Q: What does r2SCAN give for a neutral vacancy on the Bi sublattice (V_Bi) in Bi₂Sr₂O₂Te₃ [C2/m] (Bi-rich conditions)?
A: The defect formation energy is 3.07 eV.

Task: estimate the r2SCAN result for a neutral vacancy on the Ag sublattice (V_Ag) in Sn₃Ag₃Ge₂P₆ [I-43m] (Ag-rich conditions).
Answer: defect formation energy 1.39 eV

Task: estimate the r2SCAN+rVV10 result for a neutral Ag vacancy in Na2AgSc3Se6 [P-31m] (Ag-rich).
Answer: defect formation energy 0.54 eV

Q: What does r2SCAN give for a neutral vacancy on the Th sublattice (V_Th) in HgRh₂Th₂ [P4/mbm] (Th-rich conditions)?
A: The defect formation energy is 3.95 eV.